Calculated properties

In2GaSe2S in P3m1, at 1.5 GPa | HLE17 | mean electron effective mass 0.17 electron masses